{"compound": "PbZnS2", "space_group": "Cm", "system": "(010) surface plane, slab thickness = 7.6 Å", "method": "DFT (PBEsol)", "remark": "doubtful: the cells may differ in a second way, such as a distortion that only some of them made, so their differences needn't come from the stated change", "E_surf [J m⁻²]": -0.01}
{"compound": "WMo2", "space_group": "I4/mmm", "system": "(110) surface plane, slab thickness = 8.9 Å", "method": "SevenNet-l3i5 (machine-learned potential)", "E_surf [J m⁻²]": 2.89}
{"compound": "Mo5As4", "space_group": "I4/m", "system": "(110) surface plane, slab thickness = 6.8 Å", "method": "DFT (PBE)", "remark": "doubtful: it includes the strain energy of another functional's geometry", "E_surf [J m⁻²]": 1.07}
{"compound": "GeSi4C", "space_group": "P3m1", "system": "(11-20) surface, 3.6 Å film", "method": "MS2", "remark": "doubtful: it includes the strain energy of another functional's geometry", "E_surf [J m⁻²]": 0.78}
{"compound": "RhCo", "space_group": "P-6m2", "system": "(11-20) surface plane, slab thickness = 4.0 Å", "method": "PET-OMat-S (machine-learned potential)", "E_surf [J m⁻²]": 2.35}
{"compound": "ordered Mg0.5Zn0.5O", "space_group": "Pmc2_1", "system": "(010) surface plane, slab thickness = 5.6 Å", "method": "revPBE+D3(BJ)", "remark": "doubtful: it includes the strain energy of another functional's geometry", "E_surf [J m⁻²]": 1.69}
{"compound": "InScO3", "space_group": "C2/m", "system": "(100) surface plane, slab thickness = 17.2 Å", "method": "DFT-LDA", "remark": "doubtful: it includes the strain energy of another functional's geometry", "E_surf [J m⁻²]": 1.22}
{"compound": "Cs5Sr2BiSb2", "space_group": "I4mm", "system": "(100) surface plane, slab thickness = 6.0 Å", "method": "DFT (PBE)", "remark": "doubtful: the cells may differ in a second way, such as a distortion that only some of them made, so their differences needn't come from the stated change", "E_surf [J m⁻²]": 0.17}